First-principles data

Mg14FeCrO16 (space group Pmmm) by HSE → size of the largest magnetic moment inside any iron atomic sphere 3.42 μB, size of the largest magnetic moment inside any chromium atomic sphere 3.14 μB
LaY2Bi2 (space group P4/mbm) by r²SCAN+rVV10 → incompressibility 58 GPa